DFT results

DFT-HSE06 run on Cd3Hg2S5 (R3m), -1% uniaxial strain along [0001] finished: calculated direct band gap = 1.131 eV, strain energy per atom = 0.569 meV atom⁻¹, tension-positive uniaxial stress = -0.704 GPa